Simulation summary

## AsN in No. 36
rev-vdW-DF2 results
volume: 14.9 Å³ per atom

## HfZrN2 in Pmma
MACE-MPA-0 (machine-learned potential) results
shear modulus (Hill average): 148.4 GPa
Young's modulus (Hill average): 371.7 GPa
Poisson's ratio (Hill average): 0.253

## AuGaTe2 in R3m
MACE-MPA-0 (machine-learned potential) results
elastic constant C44: 8.89 GPa
Poisson's ratio (Hill average): 0.372
longitudinal speed of sound in a polycrystal: 2.713 km/s
transverse speed of sound in a polycrystal: 1.223 km/s
elastic Debye temperature: 129.3 K

## ordered MnSi₀.₅Ge₀.₅(001) surface in No. 4, t_film = 13.8 Å
DFT (r2SCAN) results
remark: doubtful
work function: 4.51 eV

## Ag₂In₅, (001)-oriented film, slab thickness ca. 7 Å, Miller indices {210} in the underlying cubic lattice, Au substitution at the outermost In positions
RPBE results
theoretical band gap: 0.00 eV

## Fe₃Al in No. 225
DFT (PBE) results
density of states within about 0.4 eV of the Fermi level: 0.962 states/eV per atom
spin polarisation near the Fermi level: -35.81 %
largest spin moment on one atom: 2.361 μB
lab value: ordered moment = 1.46 μB (for Fe, Fe II site, average)

## SiGe in P3m1, neutral Cu interstitial, 32-atom cell, Ge-rich
DFT (PBEsol) results
defect formation energy: 1.48 eV

## YSc3In2P5N in C2/m
DFT (PBEsol) results
volume: 18.6 Å³ per atom

## L12 Ni₃Pd in No. 221
WC results
density of states within about 0.2 eV of the Fermi level: 1.709 states/eV per atom
mean Fermi velocity: 2.558 10⁵ m/s
spin polarisation near the Fermi level: -79.83 %
largest spin moment on one atom: 0.740 μB

## TiGeSi in No. 22, substitutional aluminum on the germanium site, site fraction 1/12
DFT (PBE) results
lattice constant a: 4.931 Å
lattice constant b: 8.459 Å
lattice constant c: 8.722 Å
mean distance from the doped site to its 10 nearest neighbours: 2.739 Å
change in volume per atom: 0.086 %

## ZrN in No. 194
WC results
density of states within about 0.2 eV of the Fermi level: 0.268 states/eV per atom
mean Fermi velocity: 4.758 10⁵ m/s

## Cu(001) surface in No. 225, t_film = 10.9 Å
DFT (PBE) results
mean distance to the nearest neighbour: 2.548 Å
distance between the film's outermost nuclei: 9.030 Å
shortest distance between two atoms: 2.536 Å